Simulation summary

r2SCAN meta-GGA predicts that SnTaF6 (space group Fm-3m, No. 225) (using the FeTaF6 cell parameters) has a density of states within about 0.2 eV of the Fermi level of 1.536 states/eV per atom.
DFT-LDA predicts that BaCuP (space group P-6m2, No. 187) has an elastic constant C44 of 38.62 GPa, a Poisson's ratio (Hill average) of 0.255, a longitudinal speed of sound in a polycrystal of 4.681 km/s, a transverse speed of sound in a polycrystal of 2.686 km/s and an elastic Debye temperature of 317.6 K.
r2SCAN meta-GGA predicts that Sc3Co2Ga (space group P4/mmm, No. 123) (-3.6% uniaxial strain parallel to [001]) has a lowest optical phonon at the zone centre (negative if imaginary) of 109.2 cm⁻¹.
r2SCAN meta-GGA predicts that Rb4AuCl3 (space group Pm-3m) has a mean electron mass of 0.67 electron masses.
SG4 predicts that TaNbPd (space group P4/nmm) has an energy of formation of -0.27 eV per atom.
r2SCAN meta-GGA gives MgTiAuCu (space group F-43m, No. 216) (using the MgTiAuAg cell parameters) an electron-phonon coupling constant λ of 0.521 and an electrons' mean free path at 300 K of 3.422 nm.
AM05 gives Cu2PbSTeSe (space group P21, No. 4) (remark: doubtful: it includes the strain energy of another functional's geometry) an energy of formation of -0.13 eV per atom.
B1WC gives La5LiS8 (space group I-4) a calculated band gap of 2.83 eV.
r2SCAN meta-GGA gives ordered KLiTe0.75Se0.25 (space group Pm, No. 6) a density of 3.216 g/cm³, a mean distance to the nearest neighbour of 2.994 Å, a lattice constant a of 8.270 Å, a lattice constant b of 4.855 Å, a lattice constant c of 8.308 Å and a β of the conventional cell of 90.91 °.
r2SCAN meta-GGA predicts that Mg4Cd2TeSe5 (space group P1, No. 1) has a mean electronic relative permittivity of 4.964 and a long-wavelength refractive index (mean over directions) of 2.228.
r2SCAN meta-GGA gives InTaO4 (space group Cmmm, No. 65) (+3% shear, axes [010] and [100]) an energy relative to the unstrained cell of 1.043 meV/atom and a shear stress of 0.906 GPa.
DFT-LDA gives AsPTe3 (space group Cm, No. 8) (remark: without LO-TO splitting) a top optical phonon of 269 cm⁻¹.